Calculated properties

transition-state theory on r2SCAN+rVV10 run on dried amorphous SiO2 surface exposing strained Si sites (free OH density 1.4 nm⁻²), reaction [C6H5N]H* + MoCl5 → [C6H5N]MoCl4* + HCl at a full inhibitor layer of aniline (bound by aniline → C6H6N* + H*; 1.4 per nm²), less one molecule per cell,, supercell area 1.45 nm², p_gas = 10 Pa (remark: not checked against measurements; one patch of a glass that a learned potential made; the slab has a lower form; with estimated vibrations) finished: log10(ν / s⁻¹) of the reaction out of the adsorbed state at 400 °C = 13.2, log10(k/s⁻¹) from the adsorbed state at 400 °C = -1.3
transition-state theory on r2SCAN+rVV10 run on bare (100) face of TiN, reaction [C4H9S]* + Hf(NMe2)4 → NMe2* + [C4H9S]Hf(NMe2)3 (Hf(NMe2)4 = tetrakis(dimethylamido)hafnium) at a full inhibitor layer of butanethiol (bound by BuSH → C4H9S* + ½ H2; 5.6 per nm²), supercell area 1.78 nm², p_gas = 10 Pa (remark: not checked against measurements; from a constrained structure, not a true saddle; its electronic state is in doubt; the reference layer relaxed to a lower form; with estimated vibrations) finished: log10(ν / s⁻¹) of the reaction out of the adsorbed state at 250 °C = 7.8, log10(k/s⁻¹) from the adsorbed state at 250 °C = -55.3
transition-state theory on r2SCAN+rVV10 run on Cu (111), bare, reaction CoCp2 → Co(C5H5)* + C5H5* (CoCp2 = bis(cyclopentadienyl)cobalt) at a full inhibitor layer of acetylacetone (enol) (bound by Hacac → C5H7O2* + ½ H2; 2.7 per nm²), less one molecule per cell,, supercell area 1.48 nm², p_gas = 10 Pa (remark: not checked against measurements; an unconfirmed saddle; the inhibitors move aside, over an unknown barrier; with estimated vibrations) finished: log10(ν / s⁻¹) of the reaction out of the adsorbed state at 250 °C = 12.7, log10(k/s⁻¹) from the adsorbed state at 250 °C = -1.7
transition-state theory on r2SCAN+rVV10 run on bare W(110), reaction [C11H19O2]* + Hf(NMe2)4 → NMe2* + [C11H19O2]Hf(NMe2)3* (Hf(NMe2)4 = tetrakis(dimethylamido)hafnium) at a full inhibitor layer of 2,2,6,6-tetramethyl-3,5-heptanedione (enol) (bound by Hthd → C11H19O2* + ½ H2; 1.3 per nm²), 1.48 nm² cell, gas at 10 Pa (remark: not checked against measurements; from a constrained structure, not a true saddle; with estimated vibrations) finished: log10(ν / s⁻¹) of the reaction out of the adsorbed state at 250 °C = 8.5, log10(k/s⁻¹) from the adsorbed state at 250 °C = -38.9
transition-state theory on r2SCAN+rVV10 run on a-HfO2 with an OH site density of 6.7 sites/nm², reaction [C2H5O]* + Hf(NMe2)4 → NMe2* + [C2H5O]Hf(NMe2)3 (Hf(NMe2)4 = tetrakis(dimethylamido)hafnium) at a full inhibitor layer of ethanol (bound by EtOH + OH* → C2H5O* + H2O; 5.9 per nm²), less one molecule per cell,, supercell area 1.19 nm², p_gas = 10 Pa (remark: not checked against measurements; a higher saddle may lie on the way; an unconfirmed saddle; one patch of a glass that a learned potential made; with estimated vibrations) finished: log10(ν / s⁻¹) of the reaction out of the adsorbed state at 250 °C = 7.5, log10(k/s⁻¹) from the adsorbed state at 250 °C = -12.6
transition-state theory on r2SCAN+rVV10 run on a-Al2O3 with an OH site density of 7.2 sites/nm², reaction C3H9Si* + H2 → C3H10Si + H* at a full inhibitor layer of chlorotrimethylsilane (bound by SiMe3Cl + H* → SiC3H9* + HCl; 2.7 per nm²), supercell area 1.11 nm², p_gas = 10 Pa (remark: this method missed its lab check on layers' densities and losses; one patch of a glass that a learned potential made; the slab has a lower form; with estimated vibrations) finished: log10(ν / s⁻¹) of the reaction out of the adsorbed state at 250 °C = 11.4, log10(k/s⁻¹) from the adsorbed state at 250 °C = -11.1
transition-state theory on r2SCAN+rVV10 run on bare Ru(0001), reaction MoO2Cl2 → MoO2Cl* + Cl* at a full inhibitor layer of ethanol (bound by EtOH → C2H5O* + ½ H2; 5.7 per nm²), less one molecule per cell,, 1.57 nm² cell, gas at 10 Pa (remark: not checked against measurements; from a constrained structure, not a true saddle; the adsorbed precursor is ionized, so this holds only at about one per cell; the inhibitors move aside, over an unknown barrier; the top may be a constrained point on the way into the layer; with estimated vibrations) finished: log10(ν / s⁻¹) of the reaction out of the adsorbed state at 400 °C = 12.2, log10(k/s⁻¹) from the adsorbed state at 400 °C = 10.2
transition-state theory on r2SCAN+rVV10 run on β-Si3N4(0001) surface with OH and NH densities of 6.0 and 6.0 nm⁻², respectively, reaction [C4H12NSi]* + Ru(tmm)(CO)3 → [C4H12NSi]Ru(tmm)(CO)2* + CO (Ru(tmm)(CO)3 = tricarbonyl(trimethylenemethane)ruthenium) at a full inhibitor layer of bis(dimethylamino)dimethylsilane (bound by SiMe2(NMe2)2 + H* → SiC4H12N* + C2H7N; 2.0 per nm²), less one molecule per cell,, supercell area 1.50 nm², p_gas = 10 Pa (remark: not checked against measurements; an unconfirmed saddle; the slab has a lower form; with estimated vibrations) finished: log10(ν / s⁻¹) of the reaction out of the adsorbed state at 250 °C = 12.4, log10(k/s⁻¹) from the adsorbed state at 250 °C = -10.3
transition-state theory on r2SCAN+rVV10 run on bare C54-TiSi2(001), reaction [C2H3O2]* + Hf(NMe2)4 → NMe2* + [C2H3O2]Hf(NMe2)3* (Hf(NMe2)4 = tetrakis(dimethylamido)hafnium) at a full inhibitor layer of acetic acid (bound by AcOH → C2H3O2* + H*; 3.2 per nm²), less one molecule per cell,, 1.57 nm² cell, gas at 10 Pa (remark: not checked against measurements; an unconfirmed saddle; the slab has a lower form; with estimated vibrations) finished: log10(ν / s⁻¹) of the reaction out of the adsorbed state at 250 °C = 13.1, log10(k/s⁻¹) from the adsorbed state at 250 °C = -0.9
transition-state theory on r2SCAN+rVV10 run on amorphous Ta2O5 with 4.7 OH per nm², carrying the product of O-H* + Ru(EtCp)2 → O-Ru(EtCp)* + EtCpH, reaction Ru(EtCp)* + H2 → RuH* + EtCpH, 1.27 nm² cell, gas at 10 Pa (remark: not checked against measurements; a lower path may exist; one patch of a glass that a learned potential made; the adsorbed molecule has a nearly broken bond; the saddle covers only part of the step; the slab has a lower form; with estimated vibrations) finished: log10(ν / s⁻¹) of the reaction out of the adsorbed state at 250 °C = 13.0, log10(k/s⁻¹) from the adsorbed state at 250 °C = -0.3